Calculated properties

With DFT-LDA, we obtain for neutral antisite Cu on the Sb sublattice in Mg6CuSb [Amm2] (32-atom simulation cell) a N(E) within ~0.4 eV of E_F of 0.364 states/eV per atom.
Calculations on a Se atom occupying a N lattice site in rock-salt TiN (sublattice concentration 1/16) with DFT-LDA yield a N(E) within ~0.4 eV of E_F of 0.433 states/eV per atom.
With GGA-PBEsol, we obtain for Cl substituting for Se in Cu3Se2 [P-421m] (25% Cl) a N(E) within ~0.4 eV of E_F of 0.476 states/eV per atom.
Calculations on a P atom occupying a S lattice site in Cd3SSe2 [P-3m1] (sublattice concentration 1/4) with optB88-vdW (remark: doubtful) yield a N(E) within ~0.4 eV of E_F of 0.266 states/eV per atom.
Calculations on BiVSe4 [P-6m2] with PBE+D3(BJ) yield a N(E) within ~0.4 eV of E_F of 0.613 states/eV per atom, a spin polarisation near the Fermi level of -5.06 % and a highest spin moment of any atom of 0.996 μ_B.
With r²SCAN, we obtain for ordered Ta0.5Nb0.5MoIr2Si2 [Pm] a N(E) within ~0.4 eV of E_F of 0.378 states/eV per atom, a spin polarisation near the Fermi level of 2.69 % and a highest spin moment of any atom of 0.695 μ_B.
With DFT-LDA, we obtain for ordered NbWSe2.5Te1.5 [P3m1] (remark: doubtful) a N(E) within ~0.4 eV of E_F of 0.429 states/eV per atom.
Calculations on LaB4C2 [Amm2] with GGA-PBEsol (remark: doubtful) yield a N(E) within ~0.4 eV of E_F of 0.197 states/eV per atom.
Calculations on a Cl atom occupying an O lattice site in CsOs2O6 [I41/amd] (sublattice concentration 1/24) with GGA-PBEsol yield a N(E) within ~0.4 eV of E_F of 0.527 states/eV per atom.
Calculations on V substituting for Mo (15-fold site) in Fe7Mo6 [R-3m] (16.7% V) with DFT-LDA yield a N(E) within ~0.4 eV of E_F of 1.286 states/eV per atom, a spin polarisation near the Fermi level of -4.93 %, a total spin moment per cell of 2.9 μ_B and a highest spin moment of any atom of 0.628 μ_B.
With r²SCAN, we obtain for a W atom occupying a Mo lattice site (site 1 of 2) in MoN [P63/mmc] (sublattice concentration 1/16) a N(E) within ~0.4 eV of E_F of 0.407 states/eV per atom.
Calculations on a neutral vacancy on the Sb sublattice (site 2 of 2) in ordered Ga0.75Al0.25As0.5Sb0.5 [P3m1] (32-atom simulation cell) with GGA-PBEsol yield a N(E) within ~0.4 eV of E_F of 0.108 states/eV per atom.
With DFT-LDA, we obtain for a neutral vacancy on the Te sublattice in Li3TlTe3 [Pm-3m] (28-atom simulation cell) (remark: doubtful) a N(E) within ~0.4 eV of E_F of 0.214 states/eV per atom.
With GGA-PBE, we obtain for Al on a lattice site in body-centered tetragonal In (sublattice concentration 1/27) a N(E) within ~0.4 eV of E_F of 0.416 states/eV per atom.
Calculations on ordered Sn0.25Ge0.75 [P3m1] with DFT-LDA yield a N(E) within ~0.4 eV of E_F of 0.113 states/eV per atom.
Calculations on a F atom occupying an O lattice site (next to 2 Re) in ReMoO6 [P4mm] (with 16.7% fluorine) with AM05 yield a N(E) within ~0.4 eV of E_F of 0.296 states/eV per atom.
Calculations on a B atom occupying a N lattice site (site 2 of 3) in Hf3CN2 [P2/m] (sublattice concentration 1/8) with GGA-PBEsol yield a N(E) within ~0.4 eV of E_F of 0.229 states/eV per atom.
With LAK, we obtain for Si8GeCSn6 [Cm] a N(E) within ~0.4 eV of E_F of 0.156 states/eV per atom.
With SCAN, we obtain for a neutral vacancy on the Ta sublattice in TiTa2Ge2Si4 [C2] (27-atom simulation cell) a N(E) within ~0.4 eV of E_F of 0.322 states/eV per atom.
Calculations on a N atom occupying an O lattice site in NaCl-type LaO (sublattice concentration 1/16) with GGA-PBEsol yield a N(E) within ~0.4 eV of E_F of 0.439 states/eV per atom.
Calculations on B2 TaW with rev-vdW-DF2 yield a N(E) within ~0.4 eV of E_F of 0.687 states/eV per atom, a direction-averaged Drude plasma frequency of 8.133 eV, a directionally averaged resistivity–mean free path product of 6.217 10⁻¹⁶ Ω m² and a mixing energy relative to W and Ta in the Im-3m structure of -100.1 meV/atom.
Calculations on Pb substituting for Sn in Au6SnGe [Pmm2] (1 in 4) with PBE+D3 yield a N(E) within ~0.4 eV of E_F of 0.283 states/eV per atom.
Calculations on a neutral Cu interstitial in Ga3P2Sb [P3m1] (24-atom cell) with PBE+D3 (remark: doubtful) yield a N(E) within ~0.4 eV of E_F of 0.160 states/eV per atom.
Calculations on a Sn atom occupying a Nb lattice site in SbNbTe4 [P2/m] (sublattice concentration 1/4) with GGA-PBE yield a N(E) within ~0.4 eV of E_F of 0.496 states/eV per atom.